Computed values

According to r2SCAN+rVV10, the etch step CH2F2(g) → CH2F (on 1 N) + F (on 1 Si), with the surface's N-Si parted (CH2F2 breaking its C-F bond) on adsorbate-free β-Si3N4(10-10) (1.32 nm² cell) has a theoretical gap between the highest occupied and lowest unoccupied levels of the thin slab before reaction, including surface states of 1.86 eV, a theoretical thin-slab band gap including surface states at the transition state of 0.54 eV and a theoretical energy gap Eg of the thin slab with its surface states after reaction, before product desorption of 2.12 eV. According to r2SCAN+rVV10, the reaction O-H* + ZnEt2 → O-ZnEt* + C2H6 (first ligand exchange) on OH-terminated 4H-SiC(0001) with one OH per surface Si (0.98 nm² cell) (remark: on the hexagonally stacked one of this polytype's two terraces) has a theoretical gap between the highest occupied and lowest unoccupied levels of the unreacted thin slab (surface states included) of 2.78 eV, a theoretical band gap of the thin slab at the transition state (surface states included) of 2.42 eV and a theoretical E_gap (thin slab, incl. surface states, after reaction, any gas product removed) of 2.78 eV. At the HSE06-D3(BJ)//r2SCAN+rVV10 level, the reaction O-H* + O-Nb(NtBu)(NEt2)2* → (O)2Nb(NtBu)(NEt2)* + HNEt2 (later ligand exchange; following O-H* + Nb(NtBu)(NEt2)3 → O-Nb(NtBu)(NEt2)2* + HNEt2; the grafted Nb is bonded to one O of the surface) on amorphous SiO2 with a surface OH density of 4.1 nm⁻² (1.45 nm² cell) (remark: may be largely strain; one patch of a glass that a learned potential made) shows a theoretical E_gap (thin slab, incl. surface states, after reaction, any gas product removed) of 5.14 eV, a position of the slab's highest filled level on the vacuum scale following the reaction and release of any volatile product of -6.58 eV and a lowest unoccupied eigenvalue of the final-state slab (E_vac = 0, any gas-phase product removed) of -1.44 eV. According to HSE06-D3(BJ)//r2SCAN+rVV10, the etch step *Al + *OH + HF(g) → *Al-F + H2O(g) (HF turning OH into H2O; once the site has reacted with 1 HF) on clean a-Al2O3 surface (at a site with one Al that starts bonded to O at 1.78, O at 1.79, O at 1.86, O at 1.89 and O at 1.89 Å, 1.11 nm² cell) (remark: one patch of a glass that a learned potential made) has a theoretical gap between the highest occupied and lowest unoccupied levels of the thin slab before reaction, including surface states of 5.47 eV, a vacuum-aligned HOMO level of the starting slab of -8.33 eV and an energy of the lowest unoccupied state of the initial slab, referenced to vacuum of -2.86 eV. At the HSE06-D3(BJ)//r2SCAN+rVV10 level, the etch step *ZnF + HCl(g) → *ZnF-Cl + H (on 1 F), where Cl is shared with Zn (HCl splitting its H-Cl bond) on fluorinated wurtzite ZnO(0001), with 5.6 bridging F per nm² (at a site with one Zn that starts bonded to O at 1.93, O at 1.93, O at 1.94 and F at 2.07 Å, 1.08 nm² cell) (remark: the polar slab has an unscreened field) shows a theoretical gap between the highest occupied and lowest unoccupied levels of the thin slab before reaction, including surface states of 2.91 eV, a vacuum-aligned HOMO level of the starting slab of -7.64 eV, an energy of the lowest unoccupied state of the initial slab, referenced to vacuum of -4.73 eV and a theoretical energy gap Eg of the thin slab with its surface states after reaction, before product desorption of 2.94 eV. At the r2SCAN+rVV10 level, the etch step *ZrBr + HBr(g) → *ZrBr-Br + H (on 1 O), where Br is shared with Zr (HBr splitting its H-Br bond; once the site has reacted with 1 HBr) on bare monoclinic ZrO2(001) (1.07 nm² cell) (remark: the saddle may be that of another motion; the surface is metastable, as it has a lower form) shows a theoretical thin-slab band gap including surface states at the transition state of 3.76 eV. At the r2SCAN+rVV10 level, the etch step (*As)(*Br)GaBr2 → the surface without it + GaBr3(g) (GaBr3 leaving; once the site has reacted with 3 Br2) on bare GaAs(110) (1.35 nm² cell) (remark: its k-points omit Γ, so the gap may be too wide) shows a theoretical gap between the highest occupied and lowest unoccupied levels of the thin slab before reaction, including surface states of 1.51 eV and a theoretical gap between the highest occupied and lowest unoccupied levels of the thin slab, surface states included, after the step and loss of any gaseous product of 1.52 eV. According to HSE06-D3(BJ)//r2SCAN+rVV10, the etch step Cl2(g) → 2 Cl (each on 1 Ge) (Cl2 breaking its Cl-Cl bond) on bare Ge(111), with adatoms and rest atoms (2×2) (1.66 nm² cell) (remark: its k-points omit Γ, so the gap may be too wide) has a theoretical gap between the highest occupied and lowest unoccupied levels of the thin slab before reaction, including surface states of 0.86 eV, a vacuum-aligned HOMO level of the starting slab of -4.87 eV, an energy of the lowest unoccupied state of the initial slab, referenced to vacuum of -4.01 eV and a theoretical energy gap Eg of the thin slab with its surface states after reaction, before product desorption of 0.79 eV.